{"compound": "MnRuCoGa", "space_group": "F-43m", "system": "neutral Ru-on-Co antisite, 32-atom cell", "method": "r²SCAN+rVV10", "remark": "doubtful", "density of states within about 0.4 eV of the Fermi level [states/eV per atom]": 0.744, "spin polarisation near the Fermi level [%]": 54.35, "net spin moment of the cell [μB]": 25.08, "largest spin moment on one atom [μB]": 3.061}
{"compound": "Au7Ba2Bi", "space_group": "P-4m2", "system": "Sb substitutional on Bi, 1 out of 4", "method": "r²SCAN+rVV10", "density of states within about 0.4 eV of the Fermi level [states/eV per atom]": 0.308}
{"compound": "Al5Co", "space_group": "I4/mcm", "method": "LDA", "density of states within about 0.4 eV of the Fermi level [states/eV per atom]": 0.333}
{"compound": "Cr3Si-type Mo3Pt", "system": "As substitutional on Pt, x_As = 25%", "method": "revTPSS", "density of states within about 0.4 eV of the Fermi level [states/eV per atom]": 0.787}
{"compound": "CsCl-type PdSc", "system": "Au substitutional on Pd, 1 out of 16", "method": "optB88-vdW", "density of states within about 0.4 eV of the Fermi level [states/eV per atom]": 0.753}
{"compound": "Nb3Te2", "space_group": "I4/mmm", "system": "neutral Nb-on-Te antisite, 25 atoms per supercell", "method": "vdW-DF3-opt1", "density of states within about 0.4 eV of the Fermi level [states/eV per atom]": 0.681}
{"compound": "Ni2Si", "space_group": "P-62m", "system": "As substituting for Si (11-fold site), 1 in 9", "method": "r²SCAN", "remark": "doubtful: the average over energy may be far from the value at the Fermi level itself, and can even change the other way", "density of states within about 0.4 eV of the Fermi level [states/eV per atom]": 0.313}
{"compound": "Pt2Ta", "space_group": "I4/mmm", "system": "Al substitutional on Pt, 1 out of 18", "method": "SOGGA11", "remark": "doubtful: the average over energy may be far from the value at the Fermi level itself, and can even change the other way", "density of states within about 0.4 eV of the Fermi level [states/eV per atom]": 0.356}
{"compound": "CaHf4S8", "space_group": "R-3m", "method": "r²SCAN+rVV10", "density of states within about 0.4 eV of the Fermi level [states/eV per atom]": 0.308}
{"compound": "hafnium indium carbide (Hf2InC)", "space_group": "R3m", "system": "Nb substitutional on Hf (site 1 of 2), 1 out of 14", "method": "r²SCAN", "density of states within about 0.4 eV of the Fermi level [states/eV per atom]": 0.294}
{"compound": "Sc3AsTe3", "space_group": "P21/m", "system": "Sb substituting for As, 1 in 4", "method": "PBEsol", "density of states within about 0.4 eV of the Fermi level [states/eV per atom]": 0.244}
{"compound": "Co3Fe3MnPt", "space_group": "P4mm", "method": "PBEsol", "remark": "not the ground state", "density of states within about 0.4 eV of the Fermi level [states/eV per atom]": 1.299, "spin polarisation near the Fermi level [%]": -1.98, "largest spin moment on one atom [μB]": 2.920}
{"compound": "Pt2CuAl", "space_group": "P4/mmm", "system": "Au substituting for Cu, 1 in 8", "method": "optB88-vdW", "density of states within about 0.4 eV of the Fermi level [states/eV per atom]": 0.213}
{"compound": "Mg2Pt9Ru", "space_group": "P4/mmm", "system": "neutral Mg vacancy, 24 atoms per supercell", "method": "PBEsol", "density of states within about 0.4 eV of the Fermi level [states/eV per atom]": 1.018}
{"compound": "CrFeNi6", "space_group": "P4/mmm", "method": "GAM", "density of states within about 0.4 eV of the Fermi level [states/eV per atom]": 1.108, "spin polarisation near the Fermi level [%]": 2.73, "largest spin moment on one atom [μB]": 3.090}
{"compound": "AgO3Ru", "space_group": "Pmmm", "system": "neutral O vacancy (4-fold site), 30 atoms per supercell", "method": "HSE06", "remark": "doubtful: the average over energy may be far from the value at the Fermi level itself, and can even change the other way", "density of states within about 0.4 eV of the Fermi level [states/eV per atom]": 0.326}
{"compound": "AuBa5Rh2", "space_group": "Fmmm", "system": "neutral Rh vacancy (site 2 of 2), 32 atoms per supercell", "method": "r²SCAN", "density of states within about 0.4 eV of the Fermi level [states/eV per atom]": 0.675}
{"compound": "Co2Nb8RhSb4", "space_group": "I-42m", "system": "neutral Sb vacancy, 30 atoms per supercell", "method": "PBEsol", "density of states within about 0.4 eV of the Fermi level [states/eV per atom]": 0.863}
{"compound": "AuMg3Pt12", "space_group": "P4/mmm", "system": "Zn substitutional on Mg (site 1 of 2), 1 out of 6", "method": "r²SCAN+D3(BJ)+SOC", "density of states within about 0.4 eV of the Fermi level [states/eV per atom]": 0.773}
{"compound": "Au4NiZn3", "space_group": "P4/mmm", "system": "neutral Au vacancy (next to 6 Au, 4 Ni and 4 Zn), 32 atoms per supercell", "method": "r²SCAN+SOC", "density of states within about 0.4 eV of the Fermi level [states/eV per atom]": 0.440}
{"compound": "GaMg2Pt9", "space_group": "P4/mmm", "method": "WC", "density of states within about 0.4 eV of the Fermi level [states/eV per atom]": 0.731}
{"compound": "δ-Ga3Ni5", "system": "Al substitutional on Ga (next to 4 Ga and 8 Ni), 1 out of 12", "method": "PBEsol", "density of states within about 0.4 eV of the Fermi level [states/eV per atom]": 0.465}
{"compound": "Pd6SbSc", "space_group": "P4/mmm", "system": "neutral O interstitial, 32 atoms per supercell", "method": "HSE06", "density of states within about 0.4 eV of the Fermi level [states/eV per atom]": 0.292}
{"compound": "MgIrP", "space_group": "P21/c", "system": "Pt substituting for Ir, 12.5% Pt", "method": "HSE06", "density of states within about 0.4 eV of the Fermi level [states/eV per atom]": 0.160}
{"compound": "Ca2O7Ru2", "space_group": "I4_1/amd", "system": "Ga substitutional on Ca, 1 out of 8", "method": "rev-vdW-DF2", "density of states within about 0.4 eV of the Fermi level [states/eV per atom]": 0.541}
{"compound": "ordered Ta0.5Nb0.5W3", "space_group": "P4/mmm", "system": "neutral Nb-on-Ta antisite, 32 atoms per supercell", "method": "HSE06", "density of states within about 0.4 eV of the Fermi level [states/eV per atom]": 0.337}
{"compound": "AgIn2Mg9", "space_group": "P4/mmm", "method": "r²SCAN", "density of states within about 0.4 eV of the Fermi level [states/eV per atom]": 0.383}
{"compound": "Ba4Mg3Zn", "space_group": "P4/mmm", "system": "Ga substituting for Zn, 1 in 4", "method": "HSE06", "density of states within about 0.4 eV of the Fermi level [states/eV per atom]": 0.782}
{"compound": "O2Pt3S2", "space_group": "P4_232", "method": "r²SCAN-L", "remark": "doubtful", "density of states within about 0.4 eV of the Fermi level [states/eV per atom]": 0.920}
{"compound": "ordered Ge2.5Si4.5C", "space_group": "Pmm2", "system": "neutral Si vacancy (site 6 of 6), 32 atoms per supercell", "method": "r²SCAN+SOC", "density of states within about 0.4 eV of the Fermi level [states/eV per atom]": 0.165}
{"compound": "Co2Ni5Pt5", "space_group": "C2/m", "method": "HSEsol", "remark": "doubtful: the cells may be in different spin or electronic states, so their differences needn't come from the stated change", "density of states within about 0.4 eV of the Fermi level [states/eV per atom]": 0.383, "spin polarisation near the Fermi level [%]": -37.87}
{"compound": "LuPd2Si2", "space_group": "I4/mmm", "system": "neutral Si vacancy, 25 atoms per supercell", "method": "r²SCAN+SOC", "density of states within about 0.4 eV of the Fermi level [states/eV per atom]": 0.465}